At the hybrid DFT (HSE06) level, NiPtAl2 [P4/mmm, no. 123] (+1.6% axial strain along [001] at fixed cross-section) shows a density of states within about 0.2 eV of the Fermi energy of 0.328 states/eV per atom, a mean Fermi speed of 8.443 10⁵ m/s, an E(ε) − E(0) of 2.510 meV/atom and a uniaxial stress σ (positive in tension) of 3.515 GPa. According to DFT (LDA), RbLi2PBr6 [R-3, no. 148] has a hole effective mass (harmonic mean over directions) of 2.018 m_e. At the DFT (r2SCAN) level, Rb2LiYI6 [Fm-3m, no. 225] (in the unit cell of Cs2LiYI6) shows a lowest zone-center optical phonon frequency (negative if imaginary) of -26.53 cm^-1. According to DFT (r2SCAN), Ga2TaBiO8 [Cmmm, no. 65] has an electron effective mass m* of 0.29 m_e. According to PET-OMat-S (machine-learned potential), TiNi5 [Cmmm] has a compression modulus of 193 GPa. According to DFT-PBEsol, RbGeO6I [P312, no. 149] has a formation enthalpy of -1.23 eV/atom. At the r²SCAN+SOC level, AlHf4N4 [I4/m] (at 16 GPa) shows a density of states within about 0.2 eV of the Fermi energy of 0.378 states/eV per atom. According to r²SCAN+D3(BJ), LuAlCl6 [C2, no. 5] has an atomic volume of 25.3 Å³/atom.